LuNbO4 (space group Cmm2) / r2SCAN+rVV10 / density: 7.10 g/cm³ / energy above competing phases: 125 meV/atom / cohesive energy: 7.15 eV/atom